Simulation summary

Crystal & Case & Functional & Remark & ΔE‡ relative to the adsorbed reactants [eV] & E$_{TS}$ (relative to separated reactants) [eV] & E$_a$,rev [eV] \\
\hline
OH-terminated amorphous SiO$_2$ (4.1 OH nm⁻²) & etch step (*O)3Si(OH) + HCOOH(g) → (*O)2Si(OCHO)(OH) + *OH (HCOOH breaking the Si-O back bond), scission of the 1.62 Å bond at the Si with starting Si-O bonds of 1.59, 1.62, 1.64 and 1.65 Å, in-plane cell area 1.45 nm² & rev-vdW-DF2//r²SCAN+rVV10 & r2SCAN+rVV10 missed its lab check on barriers; one patch of a glass that a learned potential made; one site of one small amorphous model; the saddle may be that of another motion; the surface is metastable, as it has a lower form & 1.41 & 0.54 & 0.11 \\